Simulation summary

## Ru-Ir-Be compound Ru2Ir3Be in P4/mmm
r2SCAN results
ΔH_f: -0.2 eV per atom

## Mg6Zn3Ga in P63mc
r2SCAN results
ΔH_f: -0.1 eV per atom

## Cs2Cu5NiSe6 in P-4m2
r2SCAN results
ΔH_f: -0.5 eV per atom

## MgSi8N10 in C2/m
r2SCAN results
ΔH_f: -1.0 eV per atom

## BaSbO3 in R-3
r2SCAN results
ΔH_f: -2.2 eV per atom

## yttrium actinium oxide (YAcO3) in Pnma
PBE0 results
ΔH_f: -3.6 eV per atom

## MoBO3 in R-3c
r2SCAN+U results
ΔH_f: -2.4 eV per atom

## BaPb14Ti16SnO48 in P4mm
r2SCAN results
ΔH_f: -2.6 eV per atom

## calcium zinc oxide (Ca3ZnO) in Pm-3m
r2SCAN results
ΔH_f: -1.3 eV per atom

## Os3PtCu in P-3m1
r2SCAN results
ΔH_f: 0.0 eV per atom

## gadolinium copper oxide (Gd2Cu2O5) in Pbam
r2SCAN results
ΔH_f: -2.3 eV per atom

## PdIBr in I-4
r2SCAN results
ΔH_f: -0.3 eV per atom

## monoclinic molybdenum(IV) oxide
r2SCAN results
ΔH_f: -1.9 eV per atom
experimental value: formation enthalpy -588 kJ/mol, or -2.03 eV/atom (298 K)

## tantalum niobium vanadium germanide (Ta3NbV6Ge2) in P3m1
r2SCAN results
ΔH_f: -0.3 eV per atom

## TiV4B6 in Cmmm
r2SCAN results
ΔH_f: -1.0 eV per atom

## lanthanum platinum telluride (LaPtTe) in Pnma
r2SCAN results
ΔH_f: -1.3 eV per atom